First-principles data

Q: What does hybrid DFT (HSE06) give for Mg5S3SeTe (space group Imm2, orthorhombic) (pressurized to 1 GPa)?
A: The computed band-gap energy is 2.59 eV.